Task: estimate the DFT (r2SCAN) result for HfIr$_{2}$LaZn (space group I$\bar{4}$m2, tetragonal) (remark: metallic, and in good metals electrons carry most of the heat).
Answer: bulk over shear modulus 5.74, longitudinal sound speed 3.64 km/s, transverse sound speed 1.37 km/s, mean sound speed 1.55 km/s, Debye temperature 169 K and minimum lattice thermal conductivity 0.48 W/(m K)